Computed values

Formula & Symmetry & System & Method & Result \\
\hline
Pb3SnS4 & Amm2 & neutral S-on-Pb antisite (site 1 of 2), 24-atom cell & HSE06 & theoretical gap between filled and empty levels 0.579 eV; net spin moment of the cell 2 μB; largest spin moment on one atom 0.663 μB \\
Pr$_{2}$NBi & P4/nmm & - & HSEsol & largest spin moment on one atom 1.925 μB \\